First-principles data

- rearranged form of α-cristobalite SiO2(101) with NH2, recoil ejection of H from the surface, H knocked outward at 0° to the surface normal, no atom higher, 1 H-N bond to the substrate, 1.63 nm² supercell at 0 K: r²SCAN interatomic distance in the H–N bond to the surface before momentum transfer 1.01 Å, Bader charge on the kicked H atom before the kick 0.42 e, pre-recoil average Bader net charge of the nitrogen atoms bonded to it -1.68 e